First-principles data

Compound  Case  Functional  Remark  Result
clean W(110) surface  reaction MoCl5 → MoCl4* + Cl* at a full inhibitor layer of (dimethylamino)dimethyl(3,3,3-trifluoropropyl)silane (bound by SiMe2(C2H4CF3)(NMe2) → SiC6H13NF3* + CH3*; 1.3 per nm²), less one molecule per cell,, cell footprint 1.48 nm²  r²SCAN+rVV10  an unconfirmed saddle  reacting Mo–Cl bond distance at the saddle point 2.41 Å; reacting Mo–W bond distance at the saddle point 3.86 Å; reacting Cl–W bond distance at the saddle point 3.61 Å
clean TiN(100)  reaction MoO2Cl2 → MoO2Cl* + Cl* at a full inhibitor layer of iodoethane (bound by EtI → C2H5* + I*; 1.7 per nm²), less one molecule per cell,, cell footprint 1.78 nm²  r²SCAN+rVV10  an unconfirmed saddle; its electronic state is in doubt  reacting Mo–Cl bond distance at the saddle point 4.17 Å; reacting Cl–Ti bond distance at the saddle point 2.78 Å
clean Pt(111) surface  reaction MoO2Cl2 → MoO2Cl* + Cl* at a full inhibitor layer of butylphosphonic acid (bound by BuPO3H2 → PC4H10O3* + ½ H2; 4.8 per nm²), less one molecule per cell,, cell footprint 1.67 nm²  r²SCAN+rVV10  an unconfirmed saddle; the reference layer relaxed to a lower form  reacting Mo–Cl bond distance at the saddle point 3.10 Å; reacting Cl–Pt bond distance at the saddle point 2.53 Å